DFT results

According to transition-state theory on r2SCAN+rVV10 (no better than guessing on published processes), the initial uptake of bis(cyclopentadienyl)ruthenium after the inhibitor butylphosphonic acid (100 Pa; a full layer wherever it stays) on bare TiN(100) versus amorphous SiO2 with 4.1 OH per nm² (precursor partial pressure 10 Pa) (remark: this method missed its lab check on sticking probabilities; first steps on ideal surfaces, not a film's selectivity; one patch of a glass that a learned potential made; the slab has a lower form; this approach missed its lab check on selectivity; uptake on TiN(100) may be too low) has a log10 of the uptake rate on TiN(100) over that on SiO2 (150 °C) of -78.9, a log10 of the uptake rate on TiN(100) over that on SiO2 (250 °C) of -63.6 and a log10 of the uptake rate on TiN(100) over that on SiO2 (350 °C) of -53.2.